compound	case	functional	remark	result
Si-substituted γ-InSe (R3m, 3.12% Si on the In site, 5.3×10²⁰ cm⁻³)	bulk layered crystal, periodic neutral dopants, site beside 3 Se and 1 In (upper half of its layer, along z), undoped r2SCAN+rVV10 lattice, site symmetry 3m, no SOC	LAK on r2SCAN+rVV10 geometries	not checked against measurements; another form is close in energy, and other methods may prefer it; the sampled k-points may miss some valleys	Fermi level above the conduction band edge (undoped host with as many electrons in jellium) 0.650 eV
GaP:Si (F-43m, [Si] = 1.5×10²¹ cm⁻³, 6.25% of the Ga sublattice)	neutral dopants in a periodic supercell, undoped r2SCAN lattice parameters, without SOC	TASK on r2SCAN geometries	not checked against measurements	Fermi level above the conduction band edge (undoped host with as many electrons in rigid bands) 0.314 eV; density of states at the Fermi level (undoped host with as many electrons in rigid bands) 9.7e+21 per eV per cm³